Simulation summary

crystal & system & functional & remark & IR intensity per cell with the field normal to the surface [km/mol] \\
\hline
α-cristobalite SiO2(101) with 4.9 single silanols per nm² & band of the O-H stretch of OH bonded to Ga (one mode per cell) at the reacting site after the step Ga-O-H* + HfCl4 → Ga-O-HfCl3* + HCl (earlier: GaMe3 binds at O-H and loses Me as CH4, then H2O replaces the grafted group's Me with OH, releasing CH4 (twice)), 1.6 nm² cell & GGA-PBEsol & not checked against measurements; another conformer than in r2SCAN+rVV10; the product may have lower forms & 25 \\
H–Si(100)(2×1) with one Si–H bond per dimer atom & band of the C-H stretch of CH2 bonded to two C (mixed with the antisymmetric C-H stretch of CH2 bonded to C and Si; one mode per cell) at the reacting site after the step Si-H* + Si(nPr)Cl3 → Si-Si(nPr)Cl2* + HCl, 1.2 nm² cell & rev-vdW-DF2 & not checked against measurements; the product may have lower forms & 0.6 \\